Formula	Symmetry	Method	Magnetic moment per atom [μ_B/atom]
RbGeVBr$_{6}$	#149	r²SCAN+U+rVV10	0.22
Fe$_{3}$NiSi$_{4}$	#146	r2SCAN meta-GGA	0.27
ScNiP$_{2}$	#129	r2SCAN meta-GGA	0.00
RuHCl5	C2/c	r²SCAN+rVV10	0.00
VSe2	C2/m	r²SCAN+rVV10	0.37
NbVNi$_{3}$	#63	r2SCAN meta-GGA	0.00
ZrMn$_{2}$Ge$_{2}$	#139	r2SCAN meta-GGA	0.99
Y2Fe2Si2C	C2/m	r2SCAN meta-GGA	0.00
CrFe$_{3}$	#65	r2SCAN meta-GGA	1.71
Tl3U3PuTe8	R-3m	r²SCAN+rVV10	0.87
LaCeSe$_{3}$	#62	r²SCAN+rVV10	0.00
FeAsSe	#10	r2SCAN meta-GGA	0.00
Sc$_{2}$Mg$_{3}$Ag	#25	r2SCAN meta-GGA	0.14
CeEuCu$_{4}$Si$_{4}$	#123	r2SCAN meta-GGA	0.60
MnTiSnO$_{6}$	#102	r²SCAN+U	0.00
Co$_{3}$Ni	#11	r2SCAN meta-GGA	1.51